Simulation summary

| Crystal | Space group | System | Method | Remark | Result |
|---|---|---|---|---|---|
| LaRhNiAl2 | #67 | copper substituting for rhodium, sublattice concentration 1/6 | HSE06 | - | energy of substitution 2.1 eV |
| (110)-oriented MgRuIrSn surface | #216 | 4.4 Å thick layer | LDA | - | electron work function 3.7 eV |
| Ta3Ag2 | I4/mmm | - | EAM (force field) | doubtful: it relaxed to a cell whose proportions differ from the given one's by over 8%; without LO-TO splitting | top zone-centre optical mode 153 cm-1 |
| Sc2SeS | P63/mmc | neutral S vacancy, 32-atom cell | SOGGA | doubtful: the average over energy may be far from the value at the Fermi level itself, and can even change the other way | N(E) within ~0.4 eV of E_F 0.493 states/eV per atom |
| (10-10)-oriented CaScSe2 surface | #166 | 4.5 Å thick layer | r2SCAN+SOC | - | theoretical VBM–CBM gap 0.0 eV |
| PbCd3Se4 | #6 | - | r2SCAN+rVV10 | - | theoretical widest DOS gap near the Fermi level E_F 0.980 eV; theoretical HOMO-LUMO gap 0.980 eV |
| Ti3TaNb | C2/m | - | HSE06 | doubtful: it includes the strain energy of another functional's geometry | formation energy per atom 0.1 eV per atom |
| (010)-oriented V9W surface | #11 | 4.2 Å thick layer | SOGGA | - | theoretical VBM–CBM gap 0.0 eV |
| Fe6Co4PdNi | P2/m | neutral Pd-on-Co antisite (site 1 of 2), 24-atom cell, from the pure elements | PET-OMat-S (machine-learned potential) | - | E_f 0.4 eV |
| (010)-oriented KRuPb2O6 surface | #14 | 9.4 Å thick layer | PBEsol | - | N(E) within ~0.2 eV of E_F 0.302 states/eV per atom; highest spin moment of any atom 0.849 μ_B |
| Ba2VS4 | #139 | indium substituting for vanadium, sublattice concentration 1/5 | r²SCAN | - | energy of substitution 1.6 eV |
| Ir2AgZn9 | P4/mmm | Al substituting for Zn (site 1 of 4), 1 in 36 | HSE06 | - | N(E) within ~0.4 eV of E_F 0.228 states/eV per atom |